First-principles data

formula & system & functional & result \\
\hline
silver cluster containing 2 atoms, supported on rhodium(111) & lowest in energy among the flat-lying isomers & GGA-PBEsol & shortest Ag-Ag distance within the cluster 2.77 Å; shortest distance to a surface Rh atom 2.70 Å; net Bader charge on the cluster 0.17 e; net Hirshfeld spin moment on the cluster 0.0 μB; adhesion energy against the free cluster frozen in this shape (positive if bound) 3.96 eV \\
Ag_5 cluster on clean Si-Co-Si-trilayer-terminated CoSi$_2$(111) & lowest in energy among the flat-lying isomers & r2SCAN+rVV10 & shortest Ag-Ag distance within the cluster 2.78 Å; shortest distance to a surface Si atom 2.54 Å; net Bader charge on the cluster 0.01 e; net Hirshfeld spin moment on the cluster 0.0 μB; adhesion energy against the free cluster frozen in this shape (positive if bound) 10.11 eV \\